DFT results

orthorhombic WNbSi4 in Cmmm | GGA-PBEsol | density of states N(E) averaged over approximately EF ± 0.2 eV: 0.256 states/eV per atom | isotropic shear modulus μ (Hill approximation): 167.2 GPa | VRH Young's modulus: 395.4 GPa | intraband plasma frequency ωp (isotropic average): 4.216 eV | direction-averaged ρλ: 17.25 10⁻¹⁶ Ω m² | isotropic Poisson ratio (VRH): 0.182
tetragonal Ti3Ag in I4/mmm | r2SCAN meta-GGA | density of states N(E) averaged over approximately EF ± 0.2 eV: 1.367 states/eV per atom | ⟨vF⟩: 2.090 10⁵ m/s
cubic rhenium trioxide, -3% biaxial strain in the (111) plane | r2SCAN meta-GGA (remark: doubtful) | density of states N(E) averaged over approximately EF ± 0.2 eV: 0.206 states/eV per atom
cubic AgTa3 in Pm-3m | GGA-PBEsol | density of states N(E) averaged over approximately EF ± 0.2 eV: 1.157 states/eV per atom | ⟨vF⟩: 3.788 10⁵ m/s | intraband plasma frequency ωp (isotropic average): 5.869 eV | direction-averaged ρλ: 6.635 10⁻¹⁶ Ω m²